DFT results

Crystal; Symmetry; Case; Functional; Remark; Result
Ti(CH3C(CH2)CH3)CpCl2 adsorbed on Al-terminated γ-TiAl(110); -; -; rev-vdW-DF2; this method missed its lab check; formation energy (against Ti(s), CH4(g), HCl(g) and H2(g)) 4.50 eV
Mo(111) with adsorbed MoO(C6H6); -; -; RPBE//rev-vdW-DF2; the same calculation in rev-vdW-DF2 missed its lab check; formation energy (against Mo(s), CH4(g), H2O(g) and H2(g)) 5.23 eV
NH2* on Rh(111) at an acac precoverage of 1.9 nm⁻²; -; 1.57 nm² cell, acac: acetylacetonate; RPBE//rev-vdW-DF2; the same calculation in rev-vdW-DF2 missed its lab check on clean surfaces; formation energy (against NH3(g) and H2(g)) 0.14 eV
HCO adsorbed on Si-terminated CoSi2(111); -; -; optB88-vdW//rev-vdW-DF2; the same calculation in rev-vdW-DF2 missed its lab check; formation energy (against CH4(g), H2O(g) and H2(g)) 1.41 eV
WSi2; I4/mmm; neutral W vacancy; PBEsol on r²SCAN geometries; "not checked against measurements; may not be converged with the cell's size"; formation energy (against bulk W) 3.14 eV
C2H5 on Si-terminated C54-TiSi2(111); -; -; optB88-vdW//rev-vdW-DF2; the same calculation in rev-vdW-DF2 missed its lab check; formation energy (against CH4(g) and H2(g)) 0.87 eV
interstitial O near the interface of amorphous SiO2 on amorphous InGaZnO4 (model 2); -; 1.1 Å into the amorphous InGaZnO4 from interface 2, bonded to 2 In + 1 Zn at charge +2, bonded to 2 In + 1 Zn at charge -2, Fermi level at the VBM of amorphous InGaZnO4, against O2 molecules; HISS; "one site in one model; not converged with the cell's size; not checked against measurements"; "formation energy (charge -1) 3.23 eV; formation energy (charge -2) 5.27 eV"
TiNCl adsorbed on N/Ti-terminated TiN(100); -; -; RPBE//rev-vdW-DF2; the same calculation in rev-vdW-DF2 missed its lab check; formation energy (against Ti(s), HCl(g), NH3(g) and H2(g)) -1.00 eV
F on O's site in amorphous InGaZnO4 (cooled at 270 K/ps); -; at an O site originally bonded to Ga at 1.83 Å, Zn at 2.02 Å, In at 2.14 Å, In at 2.21 Å, Fermi level at the conduction band minimum, against ½F2 and ½O2; HISS; "a learned potential made the glass; not checked against measurements; one site in one model; includes a lasting rearrangement of the glass"; formation energy (charge -1) 1.19 eV
atomic Ir adsorbed on Ir(211) precovered with 5.5 F per nm²; -; 1.09 nm² cell; RPBE//rev-vdW-DF2; "the same calculation in rev-vdW-DF2 missed its lab check on clean surfaces; an adsorbed state may be short-lived"; "formation energy (against Ir(s)) 1.04 eV; change in adsorption energy from the clean surface (positive if weaker) 0.57 eV"
peroxide defect formed by hole self-trapping (charge state +2) in amorphous In-Ga-Zn-O (In:Ga:Zn = 1:3:2); -; E_F at the conduction band minimum, pristine-film reference, on atoms within a few Å of an O site with states at the VBM (original first shell: 2 Zn at 1.89 and 1.98 Å, 1 In at 2.04 Å); DD-PBE0; "a learned potential made the glass; not checked against measurements, and a related check on crystals missed; one site in one model"; formation energy (charge +2) 4.61 eV
Ru(Me-amd)(CO)2 adsorbed on Ru(0001); -; Me-amd: N,N'-dimethylacetamidinate; RPBE//rev-vdW-DF2; the same calculation in rev-vdW-DF2 missed its lab check; formation energy (against Ru(s), CH4(g), NH3(g), H2O(g) and H2(g)) 8.79 eV
interstitial O2 molecule in amorphous In-Ga-Zn oxide (In:Ga:Zn = 1:2:1); -; cavity-adjacent site, triplet η¹-O2 on Zn when q = 0, r(Zn–O) = 2.37 Å, terminal O not metal-coordinated, E_C − E_F = 0, relative to O2(g); HSE06; "a learned potential made the glass; not checked against measurements, and a related check on crystals missed; without dispersion; one site in one model; includes a lasting rearrangement of the glass"; "formation energy (charge 0) 1.24 eV; formation energy (charge -1) 0.42 eV; formation energy (charge -2) -0.26 eV"
O-site F in amorphous In-Ga mixed oxide ([In]:[Ga] = 1:2); -; averaged over 3 sites with the defect anion coordinated by 1 In and 1 Ga, E_F at the CBM, referenced to ½F2 and ½O2; HSE06; "a learned potential made the glass; not checked against measurements; some sites trap no further electrons; some of its traps are shallow in r2SCAN, and may ionise in a larger cell"; formation energy (charge -1) 0.20 eV
SiN(CH3)2 adsorbed on the Co/Si-terminated CoSi(100) surface; -; -; rev-vdW-DF2; this method missed its lab check; formation energy (against CH4(g), NH3(g), SiH4(g) and H2(g)) 0.65 eV
adsorbed CHCHC on the silicon-terminated (210) surface of HfSi (indexed with b < c < a); -; -; r²SCAN+rVV10//rev-vdW-DF2; the same calculation in rev-vdW-DF2 missed its lab check; formation energy (against CH4(g) and H2(g)) 3.67 eV
CH3O adsorbed on the Al/Ni-terminated NiAl(110) surface; -; -; optB88-vdW//rev-vdW-DF2; the same calculation in rev-vdW-DF2 missed its lab check; formation energy (against CH4(g), H2O(g) and H2(g)) 0.08 eV
SiH2 on Si-terminated TaSi2(10-12); -; -; rev-vdW-DF2; this method missed its lab check; formation energy (against SiH4(g) and H2(g)) -0.85 eV
a vacancy of Zr in amorphous Zr61Ni39; -; mean over sites; RPBE on r²SCAN geometries; "not checked against measurements; a learned potential made the glass; only 2 sites gave a value; sites were chosen for an easy hop of the host's atom"; formation energy (against bulk Zr) 2.61 eV
chlorine substituting for oxygen in amorphous indium gallium zinc oxide (In:Ga:Zn = 2:1:2); -; O site originally coordinated by two Zn (2.03, 2.08 Å) and two In (2.11, 2.25 Å), Fermi level at the CBM, relative to ½Cl2 and ½O2; r²SCAN; "a learned potential made the glass; not checked against measurements; one site in one model; in a larger cell the conduction band may take its electrons; includes a lasting rearrangement of the glass"; formation energy (charge -1) 2.07 eV
Co(0001) with adsorbed Co(C2H4); -; -; optB88-vdW//rev-vdW-DF2; the same calculation in rev-vdW-DF2 missed its lab check; formation energy (against Co(s), CH4(g) and H2(g)) 2.08 eV
O-site N in amorphous Ga-Zn mixed oxide ([Ga]:[Zn] = 1:2); -; where the host O had bonds of 1.85 Å to Ga and 1.97, 2.02 and 2.12 Å to Zn, Fermi level at the bottom of the conduction band, with respect to 1/2 N2 and 1/2 O2; r²SCAN; "a learned potential made the glass; not checked against measurements, and a related check on crystals missed; a single hole may be bound too weakly; one site in one model"; formation energy (charge 0) 4.56 eV
Cu(111) with adsorbed CCCHCHO; -; -; RPBE//rev-vdW-DF2; the same calculation in rev-vdW-DF2 missed its lab check; formation energy (against CH4(g), H2O(g) and H2(g)) 8.01 eV
vacant O site near the boundary between non-crystalline HfO2 and non-crystalline Al2O3; -; at a depth of 5.1 Å in amorphous Al2O3 from interface 2, 3-fold coordinated by Al, E_F = E_VBM of a-HfO2, relative to molecular O2; r²SCAN; "one site in one model; not converged with the cell's size; a lower structure may be missing; not checked against measurements"; formation energy (charge +2) 1.08 eV